Crystal & Case & Method & Remark & Result \\
\hline
N interstitial in a TaN(001)/amorphous HfO$_2$/TaN(001) stack & 2.1 Å from the outermost atomic plane of the electrode at interface 1, 8.0×10¹³ cm⁻² & HSE06 hybrid DFT & one site in one model & number of Bader electrons that the electrode gains from the defect -1.06; Bader charge of the N atom -1.77 e \\
interstitial F in a TiN(001)/m-ZrO$_2$(010)/TiN(001) stack & 1.9 Å from the outermost atomic plane of the electrode at interface 1, 9.2×10¹³ cm⁻² & r2SCAN meta-GGA & one site in one model; the defect moves or rebonds away from this site & number of Bader electrons that the electrode gains from the defect -0.41; length of the F atom's shortest bond, to Ti 2.04 Å; Bader charge of the F atom -0.80 e \\
H replacing O in the TaC(001)/m-HfO$_2$(001)/TaC(001) MIM stack & interface 1, 1.9 Å from the electrode's outermost plane, site bonded to 2 Hf and 1 Ta, 7.5×10¹³ /cm² & HSE06 hybrid DFT & one site in one model; includes another atom's leaving its site & number of Bader electrons that the electrode gains from the defect 0.46; Bader charge of the H atom -0.61 e \\
N on O's site in a stack of amorphous HfO2 between TiN(111) electrodes with 5.2 more O per nm² & 1.3 Å from the electrode's outer plane at interface 1, at a site bonded to 1 Hf + 3 Ti, 8.6×10¹³ per cm² & DFT (PBEsol) & one site in one model & number of Bader electrons that the electrode gains from the defect -0.24; Bader charge of the N atom -1.67 e \\
N on O's site in a stack of amorphous SiO2 between W(110) electrodes with 1.8 more O per nm² & 1.3 Å from the electrode's outer plane at interface 1, at a site bonded to 1 Si + 2 W, 8.8×10¹³ per cm² & DFT (PBEsol) & one site in one model & number of Bader electrons that the electrode gains from the defect -0.36; Bader charge of the N atom -1.74 e \\
F on O's site in a stack of amorphous HfO2 between W(110) electrodes & 2.1 Å from the electrode's outer plane at interface 1, at a site bonded to 1 Hf + 3 W, 8.8×10¹³ per cm² & HSE06 hybrid DFT & one site in one model; the defect moves or rebonds away from this site & number of Bader electrons that the electrode gains from the defect 0.53; Bader charge of the F atom -0.83 e \\
W on Al's site in a stack of amorphous Al2O3 between W(110) electrodes with 6.2 more O per nm² & 2.4 Å from the outermost electrode plane at interface 1, site bonded to 4 O, 8.8×10¹³ cm⁻² & r2SCAN meta-GGA & one site in one model; includes another atom's leaving its site & number of Bader electrons that the electrode gains from the defect 0.43; length of the W atom's shortest bond, to O 1.88 Å; Bader charge of the W atom 1.95 e \\
interstitial H in a stack of orthorhombic Hf0.5Zr0.5O2 between TiN(111) electrodes with 5.6 more O per nm² & 2.5 Å from the electrode's outer plane at interface 1, 6.3×10¹³ per cm² & LAK & one site in one model & number of Bader electrons that the electrode gains from the defect -0.39; Bader charge of the H atom -0.58 e \\
O vacancy in an Mo(110)–a-Al$_2$O$_3$–Mo(110) sandwich containing 6.2 surplus O atoms per nm² & interface 2, a-Al$_2$O$_3$ side, 9.6 Å from the electrode's surface plane, site bonded to 3 Al, 8.9×10¹³ /cm² & HSE06 hybrid DFT & one site in one model; unstable Bader basins & number of Bader electrons that the electrode gains from the defect -0.02 \\
Y on Hf's site in a stack of monoclinic HfO2(010) between Mo(110) electrodes with 5.6 more O per nm² & 3.0 Å from the electrode's outer plane at interface 1, in the monoclinic HfO2, at a site bonded to 7 O, 9.4×10¹³ per cm² & DFT (PBEsol) & one site in one model; includes another atom's leaving its site & number of Bader electrons that the electrode gains from the defect -0.42; Bader charge of the Y atom 2.10 e \\
O vacancy in amorphous Al$_2$O$_3$ stack with Ru(0001) electrodes & interface 2, a-Al$_2$O$_3$ side, 7.5 Å from the electrode's surface plane, site bonded to 3 Al, 10.5×10¹³ /cm² & r2SCAN meta-GGA & one site in one model & number of Bader electrons that the electrode gains from the defect 1.50; shortest distance across the vacancy, Al-Al 3.46 Å \\
O vacancy in a stack of orthorhombic Hf0.5Zr0.5O2 between W(001) electrodes with 6.0 more O per nm² & interface 1, 2.1 Å from the electrode's outermost plane, site bonded to 1 W and 2 Zr, 7.5×10¹³ /cm² & r2SCAN meta-GGA & one site in one model & number of Bader electrons that the electrode gains from the defect 0.90; shortest distance across the vacancy, Zr-W 3.77 Å \\
vacancy on an O site in a stack of amorphous Al$_2$O$_3$ with TaN(001) electrodes on both sides & interface 1, a-Al$_2$O$_3$ side, 7.1 Å from the electrode's surface plane, site bonded to 3 Al, 8.0×10¹³ /cm² & r2SCAN meta-GGA & one site in one model; unstable Bader basins & number of Bader electrons that the electrode gains from the defect -0.01 \\
substitutional Cl at the O site in amorphous HfO$_2$ between two Pt(111) electrodes & interface 1, 2.1 Å from the electrode's outermost plane, site bonded to 2 Hf and 1 Pt, 9.9×10¹³ /cm² & r2SCAN meta-GGA & one site in one model; includes another atom's leaving its site & number of Bader electrons that the electrode gains from the defect 0.41; length of the Cl atom's shortest bond, to Pt 2.32 Å; Bader charge of the Cl atom -0.57 e \\
substitutional Si at the Al site in an amorphous Al$_2$O$_3$ stack between TiN(001) electrodes & 3.0 Å from the outermost electrode plane at interface 1, site bonded to 4 O, 8.6×10¹³ cm⁻² & r2SCAN meta-GGA & one site in one model & number of Bader electrons that the electrode gains from the defect -0.69; length of the Si atom's shortest bond, to O 1.7 Å; Bader charge of the Si atom 1.82 e \\
La on Si's site in a stack of amorphous SiO2 between Mo(110) electrodes with 1.8 more O per nm² & 3.9 Å from the electrode's outer plane at interface 1, in the amorphous SiO2, at a site bonded to 4 O, 8.9×10¹³ per cm² & HSE06 hybrid DFT & one site in one model; the defect moves or rebonds away from this site & number of Bader electrons that the electrode gains from the defect -0.43; Bader charge of the La atom 2.24 e \\
C on O's site in a stack of amorphous SiO$_2$ between Ru(0001) electrodes with 1.1 more O per nm² & interface 1, 1.1 Å from the electrode's outermost plane, site bonded to 1 Ru and 1 Si, 10.5×10¹³ /cm² & LAK & one site in one model; the defect moves or rebonds away from this site & number of Bader electrons that the electrode gains from the defect -0.09; Bader charge of the C atom -1.41 e \\
an O vacancy in a stack of amorphous HfO2 between Ti3AlC(001) electrodes & 6.1 Å from the electrode's outer plane at interface 1, in the amorphous HfO2, at a site bonded to 3 Hf, 7.2×10¹³ per cm² & r2SCAN meta-GGA & one site in one model & number of Bader electrons that the electrode gains from the defect 0.05; shortest distance across the vacancy, Hf-Hf 3.10 Å \\
interstitial O in a stack of amorphous SiO2 between TiN(001) electrodes with 1.7 more O per nm² & 1.8 Å from the electrode's outer plane at interface 2, 8.6×10¹³ per cm² & r2SCAN meta-GGA & one site in one model & number of Bader electrons that the electrode gains from the defect -1.29; length of the O atom's shortest bond, to Si 1.58 Å; Bader charge of the O atom -1.43 e \\